First-principles data

1. the gas-phase dissociative electron attachment e⁻ + GaHFCl → GaHCl⁻ + F: ωB97M-V//ωB97X-D3(BJ) (remark: not checked against measurements) thermochemical threshold energy at 0 K 3.42 eV
2. dissociative ionization of gaseous CF$_3$CF$_2$CH$_3$ into CF$_3$CF$_2$CH$_2$ + H⁺ + 2 e⁻ by electron impact, parent molecule: 1,1,1,2,2-pentafluoropropane: PBE0-D3(BJ)//ωB97X-D3(BJ) thermochemical threshold energy at 0 K 17.96 eV
3. the gas-phase dissociative ionization e⁻ + AlMe(NHtBu) → Al(NHtBu)⁺ + CH3 + 2 e⁻: PBE0-D3(BJ)//ωB97X-D3(BJ) (remark: not checked against measurements) thermochemical threshold energy at 0 K 9.41 eV
4. gas-phase dissociative ionization e⁻ + BEtCl2 → BCl2⁺ + C2H5 + 2 e⁻: PBE0-D3(BJ)//ωB97X-D3(BJ) (remark: not checked against measurements) thermochemical threshold energy at 0 K 11.68 eV
5. the gas-phase ion-pair formation e⁻ + NO2 → NO⁺ + O⁻ + e⁻: ωB97M-V//ωB97X-D3(BJ) (remark: not checked against measurements) thermochemical threshold energy at 0 K 10.98 eV
6. gas-phase dissociative ionization e⁻ + Zr(NMe2)4 → Zr(NMe2)3 + NMe2⁺ + 2 e⁻: B2GP-PLYP-D3(BJ)//ωB97X-D3(BJ) (remark: not checked against measurements; a ground state's spin is unsure; the ion is taken intact, though it has a lower isomer) thermochemical threshold energy at 0 K 12.68 eV
7. gas-phase electron-impact dissociative ionization C$_2$F$_3$I + e⁻ → CF$_2$⁺ + CFI + 2e⁻, parent molecule: trifluoroiodoethylene: CCSD(T)//ωB97X-D3(BJ) thermochemical threshold energy at 0 K 15.06 eV
8. the gas-phase dissociative ionization e⁻ + Nb(NH2)5 → Nb(NH2)4⁺ + NH2 + 2 e⁻: PBE0-D3(BJ)//ωB97X-D3(BJ) (remark: not checked against measurements) thermochemical threshold energy at 0 K 8.26 eV
9. the gas-phase dissociative ionization e⁻ + RuO2F → RuO2⁺ + F + 2 e⁻: r2SCAN-D4//ωB97X-D3(BJ) (remark: not checked against measurements) thermochemical threshold energy at 0 K 14.25 eV
10. electron-induced heterolytic cleavage SiF$_3$I → SiF$_3$⁺ + I⁻ in the gas phase: r2SCAN-D4//ωB97X-D3(BJ) (remark: not checked against measurements) thermochemical threshold energy at 0 K 9.54 eV
11. gas-phase dissociative electron attachment e⁻ + SiH2(NsBu2) → SiH2⁻ + NsBu2: r2SCAN-D4//ωB97X-D3(BJ) (remark: not checked against measurements) thermochemical threshold energy at 0 K 1.59 eV
12. BHI⁻ formation by electron attachment to gas-phase BH$_2$I with loss of a neutral hydrogen atom: PBE0-D3(BJ)//ωB97X-D3(BJ) (remark: not checked against measurements) thermochemical threshold energy at 0 K 3.24 eV
13. gas-phase dissociative ionization e⁻ + MgCl(NMe2) → Mg(NMe2) + Cl⁺ + 2 e⁻: PBE0-D3(BJ)//ωB97X-D3(BJ) (remark: not checked against measurements) thermochemical threshold energy at 0 K 17.66 eV
14. gas-phase ion-pair formation e⁻ + MoCl4(PMe3)2 → MoCl3(PMe3)2⁺ + Cl⁻ + e⁻: ωB97M-V//ωB97X-D3(BJ) (remark: not checked against measurements) thermochemical threshold energy at 0 K 5.66 eV
15. gas-phase reaction e + MoH → H⁺ + Mo + 2e: ωB97M-V//ωB97X-D3(BJ) (remark: not checked against measurements) thermochemical threshold energy at 0 K 15.82 eV
16. gas-phase dissociative ionization e⁻ + MeCp → C5H4⁺ (SMILES [C]1C=CC=C1) + CH3 + 2 e⁻, parent molecule: methylcyclopentadienyl radical: CCSD(T)//ωB97X-D3(BJ) (remark: not checked against measurements) thermochemical threshold energy at 0 K 13.10 eV
17. gas-phase ion-pair formation e⁻ + InMe2(NHtBu) → InMe(NHtBu)⁺ + CH3⁻ + e⁻: B2GP-PLYP-D3(BJ)//ωB97X-D3(BJ) (remark: not checked against measurements) thermochemical threshold energy at 0 K 8.53 eV
18. gas-phase ion-pair formation e⁻ + TeMe → Te⁻ + CH3⁺ + e⁻: ωB97M-V//ωB97X-D3(BJ) (remark: not checked against measurements) thermochemical threshold energy at 0 K 10.10 eV
19. gas-phase dissociative ionization e⁻ + SiCl(NHMe) → Si(NHMe)⁺ + Cl + 2 e⁻: CCSD(T)//ωB97X-D3(BJ) (remark: not checked against measurements) thermochemical threshold energy at 0 K 11.10 eV
20. dissociative ionization of gaseous NHBr into NH + Br⁺ + 2 e⁻ by electron impact: PBE0-D3(BJ)//ωB97X-D3(BJ) (remark: not checked against measurements) thermochemical threshold energy at 0 K 13.99 eV
21. ZrCl$_2$Br⁻ formation by electron attachment to gas-phase ZrCl$_3$Br with loss of a neutral chlorine atom: r2SCAN-D4//ωB97X-D3(BJ) (remark: not checked against measurements; a ground state's spin is unsure) thermochemical threshold energy at 0 K 3.60 eV
22. dissociative ionization of gaseous IrCl$_2$ into IrCl + Cl⁺ + 2 e⁻ by electron impact: B2GP-PLYP-D3(BJ)//ωB97X-D3(BJ) (remark: not checked against measurements) thermochemical threshold energy at 0 K 16.79 eV
23. the gas-phase ion-pair formation e⁻ + MoCl3(NCMe)2 → MoCl2(NCMe)2⁺ + Cl⁻ + e⁻, NCMe: acetonitrile: B2GP-PLYP-D3(BJ)//ωB97X-D3(BJ) (remark: not checked against measurements) thermochemical threshold energy at 0 K 6.09 eV
24. gas-phase dissociative ionization e⁻ + Si(O)MeF → SiOF + CH3⁺ + 2 e⁻: CCSD(T)//ωB97X-D3(BJ) (remark: not checked against measurements) thermochemical threshold energy at 0 K 13.58 eV